DFT results

Compound & Case & Theory & Remark & Result \\
\hline
amorphous Ga-Zn oxide (Ga:Zn = 1:2) & O atom (bonded to 1 Ga and 3 Zn; 2.95 Å from the defect) at an O vacancy (charge 0; the missing O was bonded to 2 Ga and 1 Zn; nearest metals Zn at 1.5 Å, Ga at 1.9 Å, Ga at 2.4 Å, Zn at 3.2 Å and Zn at 3.4 Å) & LAK on r2SCAN geometries & such values missed their lab check; a learned potential made the glass & quadrupole coupling C_Q of ¹⁷O -2.50 MHz \\
a-InGaZnO$_4$ (cooling rate 270 K/ps) & O atom (bonded to 1 In, 1 Ga and 1 Zn; to 1 In, 1 Ga and 2 Zn without the defect; 3.47 Å from the defect) at an O vacancy with one H 4.0 Å away (charge +1; as H on metal; the missing O was bonded to 1 In and 2 Zn; the metals nearest to the vacant site are Zn at 1.8 Å, In at 2.2 Å, Zn at 2.3 Å, In at 2.8 Å and Ga at 3.1 Å) & LAK on r2SCAN geometries & such values missed their lab check; a learned potential made the glass; includes a lasting rearrangement of the glass & quadrupole coupling C_Q of ¹⁷O 3.56 MHz \\
amorphous In-Ga mixed oxide with a molar In-to-Ga ratio of 2:1 & O atom (bonded to 2 In and 1 Ga; 3.98 Å from the defect) at an O vacancy (charge +2; the missing O was bonded to 2 In and 1 Ga; nearest metals In at 2.0 Å, In at 2.1 Å, Ga at 2.4 Å, In at 2.9 Å and Ga at 3.4 Å) & DFT (r2SCAN) & such values missed their lab check; a learned potential made the glass; includes a lasting rearrangement of the glass & quadrupole coupling C_Q of ¹⁷O 6.08 MHz; field-gradient asymmetry η 0.32 \\
amorphous In-Ga mixed oxide with a molar In-to-Ga ratio of 1:5 & O atom (bonded to 1 In and 2 Ga at 1.84 to 2.15 Å), melt-quench model no. 8, without defects & HSE06 on r2SCAN geometries & such values missed their lab check; a learned potential made the glass; the sign means little, as η is near 1 & quadrupole coupling C_Q of ¹⁷O 4.95 MHz \\
amorphous In-Zn mixed oxide with a molar In-to-Zn ratio of 1:2 & O atom (bonded to 2 In and 2 Zn at 1.97 to 2.25 Å), melt-quench model no. 5, without defects & DFT (r2SCAN) & such values missed their lab check; a learned potential made the glass & quadrupole coupling C_Q of ¹⁷O 1.73 MHz; field-gradient asymmetry η 0.80 \\
amorphous In-Ga-Zn-O (In:Ga:Zn = 2:1:3) & O atom (bonded to 2 In, 1 Ga and 1 Zn; 3.23 Å from the defect) at an O vacancy (charge 0; the missing O was bonded to 3 In and 1 Zn; nearest metals Zn at 1.9 Å, In at 1.9 Å, In at 2.1 Å, In at 2.3 Å and Ga at 3.3 Å) & LAK on r2SCAN geometries & such values missed their lab check; a learned potential made the glass & quadrupole coupling C_Q of ¹⁷O -2.22 MHz \\
amorphous In-Zn mixed oxide with a molar In-to-Zn ratio of 1:5 & O atom (bonded to 4 Zn; 3.64 Å from the defect) at interstitial H (charge -1; as H on metal; nearest metals Zn at 1.7 Å, Zn at 1.8 Å, Zn at 2.2 Å, Zn at 2.7 Å and Zn at 2.7 Å) & DFT (r2SCAN) & such values missed their lab check; a learned potential made the glass; usually not the lowest form at this charge; the sign means little, as η is near 1 & quadrupole coupling C_Q of ¹⁷O 2.20 MHz; field-gradient asymmetry η 0.95 \\
amorphous In-Ga oxide (In:Ga = 1:1) & O atom (bonded to 1 In and 2 Ga; 2.48 Å from the defect) at an O vacancy holding one H (charge -1; as H on metal; the missing O was bonded to 2 In and 1 Ga; nearest metals Ga at 1.5 Å, In at 1.8 Å, In at 2.3 Å, Ga at 3.0 Å and Ga at 3.3 Å) & DFT (r2SCAN) & such values missed their lab check; a learned potential made the glass; it may ionize in a larger cell; metals trap two of the electrons, and in HSE06 such forms are almost never as stable as charge +1 & quadrupole coupling C_Q of ¹⁷O 3.93 MHz; field-gradient asymmetry η 0.42 \\
amorphous Ga-Zn mixed oxide with a molar Ga-to-Zn ratio of 1:5 & O atom (bonded to 2 Ga and 1 Zn; 2.77 Å from the defect) (the lower in coupling of 2 such) at an O vacancy holding two H (charge 0; as two H on metals; the missing O was bonded to 1 Ga and 3 Zn; nearest metals Zn at 1.6 Å, Ga at 2.0 Å, Zn at 2.2 Å, Zn at 2.3 Å and Ga at 3.3 Å) & LAK on r2SCAN geometries & such values missed their lab check; a learned potential made the glass & quadrupole coupling C_Q of ¹⁷O 4.60 MHz \\
amorphous In-Zn mixed oxide with a molar In-to-Zn ratio of 1:1 & O atom (bonded to 1 In and 2 Zn at 1.90 to 2.13 Å), melt-quench model no. 6, without defects & DFT (r2SCAN) & such values missed their lab check; a learned potential made the glass & quadrupole coupling C_Q of ¹⁷O 1.95 MHz; field-gradient asymmetry η 0.48 \\
amorphous In-Ga mixed oxide with a molar In-to-Ga ratio of 1:2 & O atom (bonded to 3 Ga; 2.58 Å from the defect) at an O vacancy holding two H (charge 0; as two H on metals; the missing O was bonded to 2 Ga; nearest metals Ga at 1.7 Å, Ga at 1.9 Å, Ga at 2.6 Å, In at 3.4 Å and In at 3.5 Å) & LAK on r2SCAN geometries & such values missed their lab check; a learned potential made the glass; includes a lasting rearrangement of the glass & quadrupole coupling C_Q of ¹⁷O 4.39 MHz \\
amorphous In-Ga-Zn oxide (In:Ga:Zn = 1:4:1) & O atom (bonded to 1 In, 2 Ga and 1 Zn; 2.44 Å from the defect) at an O vacancy holding one H (charge -1; as H on metal; the missing O was bonded to 1 In, 2 Ga and 1 Zn; nearest metals Ga at 1.7 Å, Zn at 2.1 Å, In at 2.3 Å, Ga at 2.6 Å and Ga at 3.4 Å) & DFT (r2SCAN) & such values missed their lab check; a learned potential made the glass; metals trap two of the electrons, and in HSE06 such forms are almost never as stable as charge +1; includes a lasting rearrangement of the glass; the sign means little, as η is near 1 & quadrupole coupling C_Q of ¹⁷O 1.74 MHz; field-gradient asymmetry η 0.91 \\
amorphous In-Ga-Zn-O (In:Ga:Zn = 1:1:2) & O atom (bonded to 4 Zn; 3.82 Å from the defect) at an O vacancy (charge 0; the missing O was bonded to 2 Ga and 1 Zn; nearest metals Zn at 1.5 Å, Ga at 1.8 Å, Ga at 2.1 Å, Zn at 3.1 Å and Zn at 3.3 Å) & DFT (r2SCAN) & such values missed their lab check; a learned potential made the glass; includes a lasting rearrangement of the glass & quadrupole coupling C_Q of ¹⁷O -2.69 MHz; field-gradient asymmetry η 0.67 \\
amorphous In-Ga-Zn oxide (In:Ga:Zn = 3:2:1) & O atom (bonded to 2 In and 1 Ga; 3.99 Å from the defect) at interstitial H (charge -1; as a hydroxyl; nearest metals Zn at 2.2 Å, Zn at 2.4 Å, Zn at 2.5 Å, In at 3.0 Å and In at 3.1 Å) & DFT (r2SCAN) & such values missed their lab check; a learned potential made the glass; the structure isn't a minimum in HSE06; it may ionize in a larger cell; metals trap two of the electrons, and in HSE06 such forms are almost never as stable as charge +1 & quadrupole coupling C_Q of ¹⁷O 5.40 MHz; field-gradient asymmetry η 0.37 \\
amorphous Ga2O3 & O atom (bonded to 3 Ga at 1.83 to 2.01 Å) (the 3rd highest in coupling of 5 such), defect-free, quenched sample 6 & DFT (r2SCAN) & such values missed their lab check; a learned potential made the glass & quadrupole coupling C_Q of ¹⁷O 5.72 MHz; field-gradient asymmetry η 0.14 \\
amorphous Ga-Zn oxide (Ga:Zn = 5:1) & O atom (bonded to 3 Ga; 3.03 Å from the defect) at an O vacancy (charge +2; the missing O was bonded to 3 Ga; nearest metals Ga at 2.0 Å, Ga at 2.1 Å, Ga at 2.7 Å, Ga at 2.9 Å and Ga at 3.3 Å) & LAK on r2SCAN geometries & such values missed their lab check; a learned potential made the glass; includes a lasting rearrangement of the glass & quadrupole coupling C_Q of ¹⁷O 4.71 MHz \\
amorphous Ga-Zn mixed oxide with a molar Ga-to-Zn ratio of 2:1 & O atom (bonded to 2 Ga and 1 Zn; 2.82 Å from the defect) at an O vacancy holding one H (charge +1; as H on metal; the missing O was bonded to 3 Ga; nearest metals Ga at 1.8 Å, Ga at 1.9 Å, Ga at 2.9 Å, Ga at 3.5 Å and Zn at 3.5 Å) & HSE06 on r2SCAN geometries & such values missed their lab check; a learned potential made the glass & quadrupole coupling C_Q of ¹⁷O 5.98 MHz \\
amorphous In-Ga-Zn-O (In:Ga:Zn = 1:1:4) & O atom (bonded to 2 In and 2 Zn; 2.90 Å from the defect) at an O vacancy holding two H (charge 0; as two H on metals; the missing O was bonded to 2 In and 2 Zn; nearest metals In at 2.0 Å, Zn at 2.1 Å, Zn at 2.2 Å, In at 2.9 Å and Ga at 3.1 Å) & HSE06 on r2SCAN geometries & such values missed their lab check; a learned potential made the glass & quadrupole coupling C_Q of ¹⁷O -3.77 MHz \\
amorphous In-Zn mixed oxide with a molar In-to-Zn ratio of 5:1 & O atom (bonded to 3 In; to 4 In without the defect; 2.89 Å from the defect) at an O vacancy holding two H (charge 0; as two H on metals; the missing O was bonded to 2 In and 1 Zn; nearest metals Zn at 1.9 Å, In at 2.2 Å, In at 2.4 Å, Zn at 3.2 Å and In at 3.4 Å) & LAK on r2SCAN geometries & such values missed their lab check; a learned potential made the glass; the structure isn't a minimum in HSE06 & quadrupole coupling C_Q of ¹⁷O 3.91 MHz \\
amorphous In-Zn mixed oxide with a molar In-to-Zn ratio of 2:1 & O atom (bonded to 3 In and 1 Zn; 2.95 Å from the defect) at an O vacancy (charge 0; the missing O was bonded to 3 In and 1 Zn; nearest metals In at 1.6 Å, In at 2.1 Å, In at 2.4 Å, Zn at 2.7 Å and In at 3.7 Å) & LAK on r2SCAN geometries & such values missed their lab check; a learned potential made the glass; it may ionize in a larger cell & quadrupole coupling C_Q of ¹⁷O -1.24 MHz \\
amorphous Ga-Zn mixed oxide with a molar Ga-to-Zn ratio of 1:1 & O atom (bonded to 2 Ga and 1 Zn; 3.24 Å from the defect) at interstitial H (charge -1; as H on metal; nearest metals Zn at 1.6 Å, Zn at 1.7 Å, Ga at 2.8 Å, Ga at 3.3 Å and Zn at 3.4 Å) & LAK on r2SCAN geometries & such values missed their lab check; a learned potential made the glass; usually not the lowest form at this charge; includes a lasting rearrangement of the glass & quadrupole coupling C_Q of ¹⁷O 4.57 MHz \\
amorphous In-Ga-Zn oxide (In:Ga:Zn = 4:1:1) & O atom (bonded to 4 In and 1 Zn at 2.08 to 2.53 Å), defect-free, quenched sample 5 & HSE06 on r2SCAN geometries & such values missed their lab check; a learned potential made the glass & quadrupole coupling C_Q of ¹⁷O -0.96 MHz \\
amorphous In-Ga-Zn oxide (In:Ga:Zn = 2:3:1) & O atom (bonded to 2 In and 1 Ga; 3.42 Å from the defect) at interstitial H (charge -1; as H on metal; nearest metals Ga at 1.9 Å, In at 1.9 Å, Ga at 3.0 Å, Ga at 3.2 Å and Ga at 3.3 Å) & LAK on r2SCAN geometries & such values missed their lab check; a learned potential made the glass; usually not the lowest form at this charge & quadrupole coupling C_Q of ¹⁷O 2.52 MHz \\
amorphous In-Ga-Zn oxide (In:Ga:Zn = 2:1:1) & O atom (bonded to 1 In, 1 Ga and 1 Zn at 1.83 to 2.25 Å), defect-free, quenched sample 8 & HSE06 on r2SCAN geometries & such values missed their lab check; a learned potential made the glass & quadrupole coupling C_Q of ¹⁷O 5.33 MHz \\